Simulation summary

Within non-spin-polarized r2SCAN+rVV10//rev-vdW-DF2 in VASP, the reaction SiC* → C* + Si* on γ-TiAl(110) (remark: the same calculation in rev-vdW-DF2 missed its lab check; these minima needn't be the lowest) is found to have a forward energy barrier measured from the nearest reactant-side minimum along the reaction path of 0.739 eV and a reverse E$_a$ from the product-side minimum next to the TS of 0.256 eV.

Within non-spin-polarized r2SCAN+rVV10//rev-vdW-DF2 in VASP, the surface reaction OH(ads) → H(ads) + O(ads) on Mo(321) (remark: the same calculation in rev-vdW-DF2 missed its lab check; these minima needn't be the lowest) is found to have a forward energy barrier measured from the nearest reactant-side minimum along the reaction path of 0.890 eV and a reverse E$_a$ from the product-side minimum next to the TS of 1.309 eV.

Within non-spin-polarized r2SCAN+rVV10//rev-vdW-DF2 in VASP, the reaction cyclo[CH(SiI3)CHCHCHCH]* → cyclo[CH(SiI2)CHCHCHCH]* + I* on IrSi(011) (remark: the same calculation in rev-vdW-DF2 missed its lab check; these minima needn't be the lowest) is found to have a forward energy barrier measured from the nearest reactant-side minimum along the reaction path of 0.848 eV and a reverse E$_a$ from the product-side minimum next to the TS of 0.237 eV.

the CH$_3$C(O)NCH + O → CH$_3$C(O)NC + OH reaction with all species adsorbed on Rh(111) was studied in non-spin-polarized r2SCAN+rVV10//rev-vdW-DF2 in VASP (remark: the same calculation in rev-vdW-DF2 missed its lab check; these minima needn't be the lowest), where its forward energy barrier measured from the nearest reactant-side minimum along the reaction path equals 1.200 eV and its reverse E$_a$ from the product-side minimum next to the TS equals 1.412 eV.